DFT results

Within r2SCAN+rVV10, the reaction O-Co(iPr-amd)* + H2O + H2O → O-Co(OH)* + HiPr-amd + H2O (co-reactant's ligand exchange; following O-H* + Co(iPr-amd)2 → O-Co(iPr-amd)* + HiPr-amd; the grafted Co is bonded to one O and one OH of the surface; iPr-amd = N,N'-diisopropylacetamidinato) on OH-terminated α-cristobalite SiO₂(101), 4.9 single SiOH/nm² (1.63 nm² simulation cell) (remark: not checked against measurements; the reference surface isn't in its lowest form; the reference surface relaxed to a lower form) is found to have a co-adsorption energy of both molecules before reaction (negative if bound) of -1.40 eV, a reaction energy (from the separated reactants to the separated products) of 0.95 eV, a reaction energy (from the separated reactants to the adsorbed products, before desorption) of -1.45 eV and a desorption energy of both gaseous products of 2.40 eV.